DFT results

Ru_Ta in a-Ru50Ta50, averaged over the different sites by PBEsol on r²SCAN geometries (remark: not checked against measurements; a learned potential made the glass; only 1 site gave a value; sites were chosen for an easy hop of the host's atom) => Em into a neighbouring V_Ta 1.32 eV
perovskite SrHfO3 with 1 La for Sr and 1 K for Sr in 8 formula units, lowest arrangement found, stress-free, space group Pm, pseudocubic axes a ≤ b ≤ c, single domain at 0 K and fixed strain by r²SCAN+rVV10 with PBEsol's Born charges and ε∞ (remark: this method missed its lab check) => smallest eigenvalue of the static dielectric tensor 24.9, intermediate principal static dielectric constant 27.3, static dielectric constant εs (largest principal component) 29.8
Ru_Ti in a-Ti42Si8N50, averaged over the different sites by DFT-r2SCAN (remark: not checked against measurements; a learned potential made the glass; some hops don't start from their lowest state; some hops differ from the host atom's; sites were chosen for an easy hop of the host's atom) => solute–vacancy binding energy for an adjacent Ti vacancy (positive = attraction) 0.05 eV
H diffusion along the coincidence interface of Ru(0001) with Ti(0001), near-coincidence match 16:13, rotated through 13.9°, Ti layer strained in plane by 2.2% and 2.2% by DFT-r2SCAN (remark: this method missed its lab check; an idealized interface; metastable, as the host can rebuild around the defect) => energy of substitutional H above the most favourable H configuration there 2.13 eV
cubic ordered Ga0.75Al0.25P (P-43m), point defect Pt_i, ordered structure, atoms exchanged with the bulk elements by rev-vdW-DF2 with HSE06 band edges (remark: a lower state may be missing; not checked against measurements) => E_form (EF at midgap) 1.97 eV, lowest-formation-energy charge state at midgap 0.00 e
wurtzite Al0.75Sc0.25N with Si on 2.08% of the cation sites and C on 2.08% of the anion sites, stress-free, one quasi-random Al35Sc12SiCN47 cell, lowest unconstrained path found for polarization reversal in 48 formula units by DFT (LDA) (remark: not checked against measurements) => transition-state energy for polarization switching, relative to the initial polar state 73.6 meV per formula unit
amorphous gallium zinc oxide with an atomic Ga:Zn ratio of 1:5, O atom (bonded to 4 Zn at 1.94 to 2.07 Å), no defects, quench #4 by DFT-r2SCAN (remark: such values missed their lab check; a learned potential made the glass) => C_Q (e²qQ/h) of ¹⁷O -1.60 MHz, EFG asymmetry parameter η 0.31
Al₁ on 3% biaxially strained (tensile) graphene by DFT-PBEsol (remark: the same calculation in r2SCAN+rVV10 missed its lab check on barriers) => adatom migration barrier for hopping in the most favourable direction 0.146 eV
H2PO4⁻-mediated Si–N bond scission in the SiCN model cluster Si(CH3)(NH2)2-NHSiH3 in water, plus 3 explicit H2O, etchant conc. 1 M, proceeding associatively by LC-ωPBE-D3(BJ)/SMD//B3LYP-D4 (remark: this method missed its lab check) => reactant-complex free energy at 25 °C, referenced to the free reactants 4.8 kJ mol⁻¹, activation free energy from the separated reactants to the first transition state (Si–O bond formation) at 25 °C 23.2 kJ mol⁻¹, G_rel of the 1st intermediate (adduct, T = 25 °C, referenced to separated reactants) -20.6 kJ mol⁻¹, Gibbs free energy of the second transition state (H transfer) relative to the separated reactants at 25 °C -3.7 kJ mol⁻¹, G_rel of intermediate 2 (adduct, 25 °C, reference: reactants at infinite separation) -19.8 kJ mol⁻¹, G(TS3, Si-N breaking) − ΣG(isolated reactants) at 25 °C 3.4 kJ mol⁻¹
amorphous indium gallium zinc oxide with an atomic ratio of In:Ga:Zn = 1:1:2, O atom (bonded to 2 In and 2 Zn at 1.97 to 2.15 Å), no defects, quench #8 by DFT-r2SCAN (remark: such values missed their lab check; a learned potential made the glass) => C_Q (e²qQ/h) of ¹⁷O -2.17 MHz, EFG asymmetry parameter η 0.51
monoclinic HfO2, (Sr_Hf + Ti_Hf) complex, lowest formation energy configuration for each q by DFT-HSE06 (remark: the pair may not be bound; the supercell may bias an open shell's anisotropy; not checked against measurements) => (-2/-3) charge transition level above the VBM at -1.5% hydrostatic volume change 4.500 eV, (-2/-3) charge transition level above the VBM at +1.5% hydrostatic volume change 4.357 eV, defect level E(-2/-3) − Ev, (001) biaxial strain of -2% 4.694 eV, defect level E(-2/-3) − Ev, (001) biaxial strain of +2% 4.207 eV, thermodynamic transition level ε(-2/-3) relative to the valence band maximum, uniaxial stress along [100] giving -1% strain 4.487 eV, thermodynamic transition level ε(-2/-3) relative to the valence band maximum, uniaxial stress along [100] giving +1% strain 4.360 eV
aqueous cleavage of the Ge-Si bond of Ge(OH)2-Si on an edge of a ten-atom cage cut from silicon and capped with H, as on a (100) face, with Si elsewhere (a cluster model of SiGe) by OH⁻, plus 3 explicit H2O, etchant conc. 1 M, proceeding associatively by r²SCAN-D4/SMD//B3LYP-D4 (remark: this method missed its lab check; no saddle was found, so a constrained structure stands in for it) => ΔG of TS2 vs. separated reactants (Ge–Si cleavage, 25 °C) 51.0 kJ mol⁻¹
the reaction HCOOH* → HCO* + OH* on Mo(321) precovered with 9.0 CO per nm², 1.11 nm² cell by optB88-vdW//rev-vdW-DF2 (remark: the same calculation in rev-vdW-DF2 missed its lab check on clean surfaces' barriers; the layer has a lower arrangement that the search missed; the barrier may be too high, as the path starts above the reactants' lowest state; the layer rearranges into a higher form than its reference, and a lower one may exist; the search may have missed a lower arrangement of the layer) => coverage-induced shift of the transition-state energy from its clean-surface value, both relative to the gas phase 0.55 eV
amorphous indium zinc oxide with an atomic In:Zn ratio of 2:1, O atom (bonded to 2 In and 1 Zn; 2.95 Å from the defect) at interstitial H (charge -1; as H on metal; nearest metals In at 1.8 Å, In at 1.9 Å, Zn at 2.6 Å, In at 3.2 Å and Zn at 3.5 Å) by LAK on r²SCAN geometries (remark: such values missed their lab check; a learned potential made the glass; usually not the lowest form at this charge) => C_Q (e²qQ/h) of ¹⁷O 3.30 MHz
zinc-blende Si0.5Ge0.5 (F-43m), vanadium substitutional on silicon, ordered alloy, -1 charge state, spin 1, nearly tetrahedral (Td) symmetry by DD-PBE0 on HSE06 geometries => N↑ − N↓ summed over all Ge atoms -0.13 electrons, N↑ − N↓ summed over all Si atoms -0.02 electrons, N↑ − N↓ summed over all V atoms 2.15 electrons
aqueous Zr–N bond cleavage by HF and H3O⁺ in the Zr(OH)3-NHZr(OH)3 cluster model of an oxidized zirconium nitride surface, reactants plus 3 explicit H2O, preformed etchant complex conc. 1 M, incoming group attaches to the metal first by ωB97M-V/SMD//B3LYP-D4 (remark: this method missed its lab check; the metal has fewer neighbors than in many solids, so may react far more easily than its film; the metal may hold too few waters; ωB97M-V's barriers on metals are below measured ones; forms with a further bridge, which can be much lower, were left out) => electronic part (gas phase) of the Gibbs activation barrier at 25 °C 87.1 kJ mol⁻¹, continuum solvation contribution to ΔG‡ at 25 °C -33.1 kJ mol⁻¹, vibrational zero-point term in the activation Gibbs energy at T = 25 °C -2.7 kJ mol⁻¹, thermal enthalpy term ΔH‡_therm of the Gibbs energy of activation at 25 °C -0.4 kJ mol⁻¹, −TΔS‡ at 25 °C 0.8 kJ mol⁻¹